Calculated properties

At the GGA-PBE level, CoAgInSb (space group Pmn21) shows a volume of 20.4 Å³ per atom.

According to GGA-PBEsol, BaSrTi2O6 (space group P4/mmm) (biaxial ε∥ = -1.5%, (001) plane) has a volume of 12.0 Å³ per atom.

At the revPBE level, BaCaNb2O6 (space group P4/mmm) (-3% biaxial strain in the (001) plane) shows a volume of 13.2 Å³ per atom.

At the PET-OMAD-S (machine-learned potential) level, Ti6AlSiC4 (space group P-6m2) shows a volume of 12.1 Å³ per atom.

According to Stillinger-Weber (force field), CdHgZnTe3 (space group P3m1) has a volume of 31.9 Å³ per atom.

According to GGA-PBEsol, Cs6CoZnCl10 (space group I-42m) (at 3 GPa) has a volume of 28.6 Å³ per atom.

According to PET-OMat-S (machine-learned potential), HfSiN2 (space group P-6m2) has a volume of 10.2 Å³ per atom.

According to GGA-PBEsol, TaMoIr3Co3 (space group Amm2) has a volume of 13.1 Å³ per atom.

At the r²SCAN level, CuBiCl4 (space group Cmmm) shows a volume of 25.3 Å³ per atom.

At the SevenNet-0 (machine-learned potential) level, ZrSiC2 (space group P6_3mc) shows a volume of 13.4 Å³ per atom.

At the LDA level, IrCoAl2 (space group P4/mmm) shows a volume of 12.1 Å³ per atom.

At the PBE+U level, Cu5CoSbO6 (space group Cc) shows a volume of 11.6 Å³ per atom.